Computed values

Task: estimate the MACE-MPA-0 (machine-learned potential) result for an orthorhombic Zr3CoGe2(1 0 0) slab (Pnma) (slab thickness = 10.6 Å).
Answer: surface energy σ 1.69 J m⁻²

Q: What does SevenNet-0 (machine-learned potential) give for a cubic La2NiGa6(1 1 1) slab (Fm-3m) (slab thickness = 10.2 Å)?
A: The surface energy σ is 0.87 J m⁻².

Task: estimate the HSE06 result for a tetragonal Fe2ZnAl(1 0 0) slab (I-4m2) (slab thickness = 5.4 Å) (remark: doubtful: it includes the strain energy of another functional's geometry).
Answer: surface energy σ 1.64 J m⁻²

Q: What does PET-OMat-S (machine-learned potential) give for a rhombohedral Mn3C2(0001) slab (R-3c) (slab thickness = 4.4 Å)?
A: The surface energy σ is 2.47 J m⁻².

Q: What does r2SCAN give for a trigonal TlCrVI6(11-20) slab (P312) (slab thickness = 3.5 Å) (remark: doubtful: it includes the strain energy of another functional's geometry)?
A: The surface energy σ is 0.16 J m⁻².

Task: estimate the HSE06 result for the (101) surface of MnCo5 (P4/mmm) (7.1 Å film) (remark: doubtful: it includes the strain energy of another functional's geometry).
Answer: surface energy σ 2.22 J m⁻²

Task: estimate the HSE06 result for a tetragonal MgNb2Ir3(1 1 0) slab (P4/mmm) (slab thickness = 4.1 Å) (remark: doubtful: it includes the strain energy of another functional's geometry).
Answer: surface energy σ 2.18 J m⁻²

Q: What does PET-OMat-S (machine-learned potential) give for the (100) surface of Zr3Nb2N5 (C2/m) (4.6 Å film)?
A: The surface energy σ is 2.18 J m⁻².

Q: What does rMS-RPBEl give for a tetragonal Hf2ZrC3(1 1 0) slab (I4/mmm) (slab thickness = 9.3 Å) (remark: doubtful: it includes the strain energy of another functional's geometry)?
A: The surface energy σ is 1.67 J m⁻².

Task: estimate the WC result for the (11-20) surface of CoCu3Al6 (P3m1) (4.1 Å film) (remark: doubtful: it includes the strain energy of another functional's geometry).
Answer: surface energy σ 1.63 J m⁻²

Q: What does r2SCAN give for an orthorhombic Mn6Co5Ni(0 0 1) slab (Immm) (slab thickness = 6.0 Å)?
A: The surface energy σ is 2.41 J m⁻².

Task: estimate the r2SCAN result for a trigonal Ca2IrZn6(10-10) slab (P-3m1) (slab thickness = 9.6 Å).
Answer: surface energy σ 0.82 J m⁻²

Q: What does r2SCAN give for a hexagonal TaCrB4(11-20) slab (P6/mmm) (slab thickness = 6.1 Å) (remark: doubtful: it includes the strain energy of another functional's geometry)?
A: The surface energy σ is 3.05 J m⁻².

Q: What does r2SCAN give for the (100) surface of SrAg2In5 (Immm) (11.0 Å film)?
A: The surface energy σ is 0.61 J m⁻².

Q: What does r2SCAN give for a monoclinic Y6AuSe5(0 1 0) slab (C2/m) (slab thickness = 18.2 Å) (remark: doubtful: it includes the strain energy of another functional's geometry)?
A: The surface energy σ is 0.94 J m⁻².

Q: What does HSE06 give for a hexagonal Sc6Zr2Ag(10-10) slab (P-62m) (slab thickness = 21.8 Å) (remark: doubtful: it includes the strain energy of another functional's geometry)?
A: The surface energy σ is 1.55 J m⁻².

Q: What does PBEsol give for a cubic LaFeF6(0 0 1) slab (Fm-3m) (slab thickness = 12.8 Å)?
A: The surface energy σ is 0.46 J m⁻².

Task: estimate the PBEsol result for the (100) surface of ZrPd5Ag2 (I4/mmm) (8.1 Å film).
Answer: surface energy σ 1.75 J m⁻²

Q: What does MEAM (force field) give for a hexagonal CaMg3(10-11) slab (P6_3/mmc) (slab thickness = 7.9 Å)?
A: The surface energy σ is 0.60 J m⁻².

Q: What does PET-OMat-S (machine-learned potential) give for the (001) surface of HfMoGe (Pnma) (4.1 Å film)?
A: The surface energy σ is 2.08 J m⁻².

Task: estimate the PBEsol result for the (11-20) surface of InAl3As2Sb2 (P3m1) (4.2 Å film).
Answer: surface energy σ 0.46 J m⁻²

Task: estimate the HSE06 result for a monoclinic La2Ni3Si2(0 0 1) slab (C2/m) (slab thickness = 5.9 Å) (remark: doubtful: it includes the strain energy of another functional's geometry).
Answer: surface energy σ 1.33 J m⁻²

Task: estimate the r2SCAN result for a monoclinic LiVF6(0 1 0) slab (C2/m) (slab thickness = 10.8 Å).
Answer: surface energy σ 0.21 J m⁻²

Task: estimate the PBEsol result for the (11-20) surface of LaTlSSe (R3m) (8.6 Å film).
Answer: surface energy σ 0.59 J m⁻²

Task: estimate the BEEF-vdW result for a tetragonal Ti2Ni(1 0 0) slab (I4/mcm) (slab thickness = 11.9 Å) (remark: doubtful: it includes the strain energy of another functional's geometry).
Answer: surface energy σ 2.08 J m⁻²

Q: What does HSEsol give for a tetragonal LaCuAlSi2(1 0 0) slab (I-4m2) (slab thickness = 6.1 Å) (remark: doubtful: it includes the strain energy of another functional's geometry)?
A: The surface energy σ is 1.26 J m⁻².

Task: estimate the rev-vdW-DF2 result for the (100) surface of CaAg2GeS4 (I222) (13.5 Å film) (remark: doubtful: it includes the strain energy of another functional's geometry).
Answer: surface energy σ 0.37 J m⁻²

Q: What does MS-PBEl give for a rhombohedral YSc2Pd4In(10-10) slab (R-3m) (slab thickness = 6.7 Å) (remark: doubtful: it includes the strain energy of another functional's geometry)?
A: The surface energy σ is 1.32 J m⁻².

Task: estimate the LDA result for a monoclinic MnPt2Cu6(1 0 0) slab (C2/m) (slab thickness = 5.3 Å) (remark: not the ground state; doubtful: it includes the strain energy of another functional's geometry).
Answer: surface energy σ 2.46 J m⁻²

Task: estimate the HSE06 result for an orthorhombic Ir2Ni(1 0 0) slab (Immm) (slab thickness = 12.1 Å) (remark: doubtful: it includes the strain energy of another functional's geometry).
Answer: surface energy σ 2.99 J m⁻²

Q: What does r2SCAN+D3(BJ)-ATM give for the (001) surface of Sc2InN (Cmcm) (4.5 Å film)?
A: The surface energy σ is 1.27 J m⁻².

Q: What does r2SCAN give for a tetragonal BaPtSi3(1 0 0) slab (I4mm) (slab thickness = 11.0 Å)?
A: The surface energy σ is 0.86 J m⁻².